{"compound": "atomistic model 4 of SiO2 on the (001) surface of silicon", "system": "Si atom (bonded to 3 Si at 2.37 to 2.44 Å; 0.0 Å from the defect's centre; 0.8 Å into the Si from the interface) at a Si dangling bond (backed by three Si, a model of the Pb1 centre) (charge 0; spin moment 1 μB; 0.8 Å into the Si from the interface) in a stack", "method": "HSE06 hybrid DFT", "remark": "one small model of the interface", "ground-state intrinsic atomic orbital charge q_IAO of Si [e]": -0.09}